First-principles data

Al₃Ni₅ (P3m1) by r2SCAN => average volume per atom 12.0 Å^3/atom
MoMgS₄ (P2/c) by PBEsol => average volume per atom 19.8 Å^3/atom
ordered Hf₀.₇₅Ti₀.₂₅Fe (P4/mmm) by HSE06 => calculated band gap Eg 0.00 eV
MgCuSTe (P4/mmm) by PBEsol+D3(BJ) => average volume per atom 18.6 Å^3/atom
W4MoN5 (P-6m2), -1% biaxial strain in the (11-20) plane by r2SCAN => lattice parameter along the a axis 2.842 Å, lattice constant c 14.32 Å, density ρ 14.82 g/cm3, mean nearest-neighbour (NN) spacing 2.164 Å, shortest bond length from N to its first coordination sphere 2.137 Å, distance from N to its farthest first-shell neighbor 2.221 Å
Cu₂FeSc₈ (C2/m) by MACE-MPA-0 (machine-learned potential) (remark: without LO-TO splitting) => highest optical phonon frequency at Γ 238 1/cm
C₁₃H₉BrN₂O₂Se (P2₁/c) by LDA (remark: doubtful) => hole effective mass (harmonic mean over directions) 6.018 m0
cubic perovskite cesium cadmium fluoride by PBEsol => average volume per atom 17.9 Å^3/atom
W₅Ge (Cmmm) by BEEF-vdW => calculated band gap Eg 0.00 eV
CaCdNb4O12 (C2/m), -1.5% uniaxial strain along [010] by MS-B86bl => calculated band gap Eg 3.58 eV
Au₃Nb (Pmmn) by r2SCAN => compression modulus 182 GPa
CdZn4O5 (Immm), on the lattice of MgZn4O5 by r2SCAN => mean nearest-neighbour (NN) spacing 2.073 Å, average nearest-neighbor distance at the 6-coordinate Cd site 2.226 Å
La2Lu2SiGeO (Cmmm) by r2SCAN+rVV10 => ΔEf -1.57 eV atom⁻¹
CoFeEu₆C₈ (P1̄) by r2SCAN => average volume per atom 16.6 Å^3/atom
TiNiAl6 (C2), -2.4% uniaxial strain along [100] by MEAM (force field) => average volume per atom 15.1 Å^3/atom
Au₅Fe₂Si (Pbam) by optB86b-vdW (remark: not the ground state; doubtful: it includes the strain energy of another functional's geometry) => ΔEf 0.19 eV atom⁻¹